DFT results

monoclinic SrNb5Se8 (20-1) surface in C2/m, monoclinic, top layer Sr, then Se and, on the other side, top layer Se, then Se and Nb / r2SCAN / mean surface energy: 0.50 J/m² / mean tensile surface stress averaged over directions: -0.2 N/m
La5Ir4Sn10 in P4/mbm, (100) surface, ending in half a plane of Sn over La and, on the other side, ending in half a plane of Sn over Sn and La / r2SCAN / mean surface energy: 1.09 J/m² / mean tensile surface stress averaged over directions: 1.6 N/m